Computed values

NbTe₂ in P6₃/mmc was studied in r2SCAN+rVV10, where its elastic constant (C33) equals 33.0 GPa. Fe₅Si in C2/m was studied in r2SCAN, where its elastic constant (C46) equals -29.2 GPa. Within r2SCAN, Ti₃VCo₂ in P4/mmm is found to have an elastic constant (C44) of 47.2 GPa and an elastic constant (C66) of 58.9 GPa. Nb6Cr5Al in Immm was studied in r2SCAN, where its elastic constant (C66) equals 38.9 GPa.